Calculated properties

With r2SCAN meta-GGA, we obtain for LiTiVSe4 [No. 8] a PDOS(E_F) of titanium 3d orbitals per eV per atom of Ti of 0.060, a PDOS(E_F) of vanadium 3d orbitals per eV per atom of V of 0.24 and a PDOS(E_F) of selenium 4p orbitals per eV per atom of Se of 0.076.
With r2SCAN meta-GGA, we obtain for Sc4RhPd2 [No. 65] a PDOS(E_F) of scandium 3d orbitals per eV per atom of Sc of 0.66, a PDOS(E_F) of rhodium 4d orbitals per eV per atom of Rh of 0.12 and a PDOS(E_F) of palladium 4d orbitals per eV per atom of Pd of 0.11.
With r2SCAN meta-GGA, we obtain for HfNb2Sn [No. 123] a PDOS(E_F) of hafnium 5d orbitals per eV per atom of Hf of 0.69, a PDOS(E_F) of niobium 4d orbitals per eV per atom of Nb of 0.79, a PDOS(E_F) of tin 5s orbitals per eV per atom of Sn of 0.004 and a PDOS(E_F) of tin 5p orbitals per eV per atom of Sn of 0.14.
With r2SCAN meta-GGA, we obtain for TiPd4Al [No. 12] a PDOS(E_F) of titanium 3d orbitals per eV per atom of Ti of 1.06, a PDOS(E_F) of palladium 4d orbitals per eV per atom of Pd of 0.21 and a PDOS(E_F) of aluminum 3p orbitals per eV per atom of Al of 0.35.